Simulation summary

At the r2SCAN+U level, triclinic Mn24ClF47 (P1, no. 1) shows a calculated band gap of 3.71 eV. According to r2SCANh, trigonal SrMg2Bi2 intermetallic (P-3m1, no. 164) has a calculated band gap of 1.45 eV.